Computed values

We ran RPBE//rev-vdW-DF2 on atomic H adsorbed on Al/Ni-terminated NiAl(110) precovered with 5.3 Al(CH3) per nm² (surface cell area 0.94 nm²) (remark: the same calculation in rev-vdW-DF2 missed its lab check on clean surfaces) and found that its energy of formation from H2(g) is -0.06 eV and its change in E_ads with respect to the pristine surface (positive = less strongly bound) is 0.12 eV. We ran r2SCAN+rVV10//rev-vdW-DF2 on atomic H adsorbed on Si-terminated MnP-type RhSi(011) (axes b < a < c) precovered with 15.2 H per nm² (1.58 nm² cell) (remark: the same calculation in rev-vdW-DF2 missed its lab check on clean surfaces) and found that its energy of formation from H2(g) is 0.01 eV and its change in E_ads with respect to the pristine surface (positive = less strongly bound) is 0.39 eV. When CH2CHCH2 adsorbed on Si-terminated PtSi(011) (axes b < a < c) with 15.8 Si per nm² adsorbed beforehand (surface cell area 1.58 nm²) is calculated with optB88-vdW//rev-vdW-DF2 (remark: the same calculation in rev-vdW-DF2 missed its lab check on clean surfaces; the surface itself rearranges; the search may have missed a lower arrangement of the layer), the reaction energy of formation from gaseous CH4 and gaseous H2 is 1.69 eV and the change in E_ads with respect to the pristine surface (positive = less strongly bound) is -0.07 eV. When HfHCpN adsorbed on Hf/N-terminated HfN(100) is calculated with rev-vdW-DF2 (remark: this method missed its lab check), the formation energy taking Hf(s), CH4(g), NH3(g) and H2(g) as the reference states is 2.68 eV. When Mo((CH3)3CN)(N(CH3)2) adsorbed on Mo/Si-terminated tetragonal MoSi2(110) is calculated with optB88-vdW//rev-vdW-DF2 (remark: the same calculation in rev-vdW-DF2 missed its lab check), the formation energy taking Mo(s), CH4(g), NH3(g) and H2(g) as the reference states is 2.95 eV. When SiCl2N(CH3)2 on Si-terminated HfSi(210) (b < c < a setting) is calculated with optB88-vdW//rev-vdW-DF2 (remark: the same calculation in rev-vdW-DF2 missed its lab check; some starts fell apart, so it may be short-lived), the formation energy, gas references CH4, NH3, SiH4, HCl and H2 is -2.39 eV. When Me-amd adsorbed on Ru(10-15) precovered with 11.8 O per nm² (1.35 nm² cell, Me-amd: N,N'-dimethylacetamidinate) is calculated with r2SCAN+rVV10//rev-vdW-DF2 (remark: the same calculation in rev-vdW-DF2 missed its lab check on clean surfaces; the search may have missed a lower arrangement of the layer), the formation energy (gas-phase references: CH4, NH3, H2) is 2.88 eV and the change in E_ads with respect to the pristine surface (positive = less strongly bound) is 0.65 eV. When Sn on Ga's site near the interface of amorphous HfO2 on amorphous InGa3Zn2O8 (0.4 Å into the amorphous InGa3Zn2O8 from interface 2, at a site bonded to 4 O, Fermi level at the VBM of amorphous InGa3Zn2O8, against grey Sn and α-Ga) is calculated with HISS (remark: one site in one model; a hybrid's energy for a metal is a doubtful reference; not checked against measurements), the E_f (q = +1) is -1.13 eV and the E_f (q = 0) is 2.95 eV.